| compound | symmetry | system | method | remark | result |
|---|---|---|---|---|---|
| VSnS3Se | P3m1 | - | rVV10 | - | average DOS within approximately ±0.4 eV of the Fermi level 0.532 states/eV per atom; DOS spin polarization near E_F 2.62 %; largest local magnetic moment (spin contribution) 1.079 μB |
| MgCu2SiS2TeSe | Cc | - | PBEsol | - | average DOS within approximately ±0.4 eV of the Fermi level 0.380 states/eV per atom; E_rel (reference: Cm ordering, 67% unlike pairs) 121.4 meV/atom |
| Fe2Co3Al | P-3m1 | - | PBEsol | - | average DOS within approximately ±0.4 eV of the Fermi level 0.632 states/eV per atom; DOS spin polarization near E_F -39.76 %; largest local magnetic moment (spin contribution) 2.749 μB |
| LaLu5Ru4Ni2 | I4/mmm | - | r²SCAN+rVV10 | - | average DOS within approximately ±0.4 eV of the Fermi level 0.460 states/eV per atom |
| Nb2Pt2Se5Te3 | P3m1 | - | OFR2 | doubtful: the average over energy may be far from the value at the Fermi level itself, and can even change the other way | average DOS within approximately ±0.4 eV of the Fermi level 0.512 states/eV per atom |
| WCo2Pt | I4/mmm | under 5 GPa | LAK | - | average DOS within approximately ±0.4 eV of the Fermi level 0.408 states/eV per atom; largest local magnetic moment (spin contribution) 1.943 μB |
| Ag2ZnAlTe4 | Aem2 | - | r²SCAN+SOC | - | average DOS within approximately ±0.4 eV of the Fermi level 0.405 states/eV per atom |
| Sr3Au2Zn2As4 | P-3m1 | - | PBEsol | - | average DOS within approximately ±0.4 eV of the Fermi level 0.107 states/eV per atom |
| Nb4IrRhAl6 | P-3m1 | - | PBEsol | - | average DOS within approximately ±0.4 eV of the Fermi level 0.552 states/eV per atom |
| La4AsTe7 | P-4m2 | - | HSE06 | - | average DOS within approximately ±0.4 eV of the Fermi level 0.149 states/eV per atom |
| Y8C2BiP3 | Amm2 | - | HSE06 | - | average DOS within approximately ±0.4 eV of the Fermi level 0.588 states/eV per atom |
| Zr2VAl3 | R-3m | spins antiparallel between neighbouring (10-11) planes | r²SCAN | - | average DOS within approximately ±0.4 eV of the Fermi level 0.701 states/eV per atom; largest local magnetic moment (spin contribution) 1.360 μB |
| V2Ta3Si4 | P21/c | - | GAM | - | average DOS within approximately ±0.4 eV of the Fermi level 0.641 states/eV per atom |
| Cu4Ag2Al9 | C2/m | - | LDA | - | average DOS within approximately ±0.4 eV of the Fermi level 0.324 states/eV per atom |
| NiPdIn2 | Pmmm | chemically ordered, Pmmm | r²SCAN | - | average DOS within approximately ±0.4 eV of the Fermi level 0.401 states/eV per atom |
| NbSe2 | P6_3/mmc | +1.5% uniaxial strain parallel to [1-100] | rev-vdW-DF2 | - | average DOS within approximately ±0.4 eV of the Fermi level 0.624 states/eV per atom; energy difference ΔE with respect to the unstrained lattice 1.931 meV/atom; applied uniaxial stress (σ > 0 for tension) 1.887 GPa |